First-principles data

Within LDA, Zn and Hf co-doped wurtzite Al₀.₆₇Sc₀.₃₃N (4.17% and 4.17% of cation sites, respectively) (fully relaxed Al₂₈Sc₁₆Hf₂Zn₂N₄₈ supercell, one special quasi-random structure) is found to have a static permittivity perpendicular to c (at fixed strain) of 10.12 and a static permittivity along c (at fixed strain) of 15.05.

Within r²SCAN, Zn and Zr co-doped wurtzite GaN (16.7% and 16.7% of cation sites, respectively) (film orientation (0001), 0% biaxial strain, Ga₃₂Zn₈Zr₈N₄₈ simulation cell, one quasi-random structure) (remark: not checked against measurements) is found to have a static permittivity perpendicular to c (at fixed strain) of 11.37 and a static permittivity along c (at fixed strain) of 14.95.

Within r2SCAN+rVV10, wurtzite Ga0.75Sc0.25N with La on 16.7% of the cation sites (stress-free, one quasi-random Ga28Sc12La8N48 cell) (remark: not checked against measurements) is found to have a static permittivity perpendicular to c (at fixed strain) of 13.88 and a static permittivity along c (at fixed strain) of 16.99.

Within r2SCAN+rVV10, wurtzite Al0.75Sc0.25N with In on 8.33% of the cation sites (stress-free, one quasi-random Al32Sc12In4N48 cell) is found to have a static permittivity perpendicular to c (at fixed strain) of 9.34 and a static permittivity along c (at fixed strain) of 12.09.

Within r²SCAN, Li and Hf co-doped wurtzite GaN (2.08% and 4.17% of cation sites, respectively) (fully relaxed Ga₄₅Hf₂LiN₄₈ supercell, one special quasi-random structure) (remark: not checked against measurements) is found to have a static permittivity perpendicular to c (at fixed strain) of 9.86 and a static permittivity along c (at fixed strain) of 11.12.

Within r²SCAN, wurtzite Al₀.₇₅Sc₀.₂₅N with 8.33% Ga on the cation sublattice (film orientation (0001), +1% biaxial strain, Al₃₂Sc₁₂Ga₄N₄₈ simulation cell, one quasi-random structure) (remark: not checked against measurements) is found to have a static permittivity perpendicular to c (at fixed strain) of 9.39 and a static permittivity along c (at fixed strain) of 12.60.

wurtzite GaN with 16.7% B on the cation sublattice (film orientation (0001), +1% biaxial strain, Ga₄₀B₈N₄₈ simulation cell, one quasi-random structure) was studied in LDA (remark: not checked against measurements; linear only in small fields), where its static permittivity perpendicular to c (at fixed strain) equals 10.40 and its static permittivity along c (at fixed strain) equals 11.43.

B4 Zn₀.₆₇Mg₀.₃₃O with 4.17 uncompensated O vacancies per 100 O sites (fully relaxed Zn₃₂Mg₁₆O₄₆ supercell, one special quasi-random structure) was studied in LDA (remark: not checked against measurements), where its static permittivity perpendicular to c (at fixed strain) equals 8.06 and its static permittivity along c (at fixed strain) equals 9.03.

wurtzite-structure AlN with 6.25% anion-site occupancy by oxygen and 2.08% charge-compensating metal-site vacancies ((0001)-oriented film, +3% biaxial strain, Al₄₇N₄₅O₃ supercell) was studied in LDA (remark: not checked against measurements), where its static permittivity perpendicular to c (at fixed strain) equals 8.34 and its static permittivity along c (at fixed strain) equals 10.93.

Al₀.₇₅Sc₀.₂₅N in the wurtzite structure with 2.08% C and 2.08% O anion substitution (fully relaxed Al₃₆Sc₁₂CN₄₆O supercell, one special quasi-random structure) was studied in r2SCAN+rVV10, where its static permittivity perpendicular to c (at fixed strain) equals 9.06 and its static permittivity along c (at fixed strain) equals 12.84.

Within r2SCAN+rVV10, wurtzite Al₀.₈₃Sc₀.₁₇N with charge-compensating vacancies on 4.17% of cation sites and 4.17% of N sites (fully relaxed Al₃₈Sc₈N₄₆ supercell, one special quasi-random structure) is found to have a static permittivity perpendicular to c (at fixed strain) of 8.81 and a static permittivity along c (at fixed strain) of 12.79.

Within r2SCAN+rVV10, wurtzite GaN with 33.3% La on the cation sublattice (film orientation (0001), +3% biaxial strain, Ga₃₂La₁₆N₄₈ simulation cell, one quasi-random structure) (remark: not checked against measurements) is found to have a static permittivity perpendicular to c (at fixed strain) of 18.84 and a static permittivity along c (at fixed strain) of 20.85.

Within PBEsol, w-GaN ((0001) layer biaxially strained by -1%) (remark: not checked against measurements) is found to have a static permittivity perpendicular to c (at fixed strain) of 9.82 and a static permittivity along c (at fixed strain) of 11.04.

Ca and Ge co-doped wurtzite AlN (12.5% and 12.5% of cation sites, respectively) (fully relaxed Al₃₆Ca₆Ge₆N₄₈ supercell, one special quasi-random structure) was studied in PBEsol, where its static permittivity perpendicular to c (at fixed strain) equals 9.44 and its static permittivity along c (at fixed strain) equals 10.62.

Mg and Zr co-doped wurtzite Al₀.₇₅Sc₀.₂₅N (4.17% and 4.17% of cation sites, respectively) (fully relaxed Al₃₂Sc₁₂Zr₂Mg₂N₄₈ supercell, one special quasi-random structure) was studied in LDA, where its static permittivity perpendicular to c (at fixed strain) equals 9.78 and its static permittivity along c (at fixed strain) equals 13.63.

wurtzite Al₀.₇₅Sc₀.₂₅N with 16.7% La on the cation sublattice (film orientation (0001), +2% biaxial strain, Al₂₈Sc₁₂La₈N₄₈ simulation cell, one quasi-random structure) was studied in PBEsol (remark: not checked against measurements), where its static permittivity perpendicular to c (at fixed strain) equals 13.79 and its static permittivity along c (at fixed strain) equals 18.40.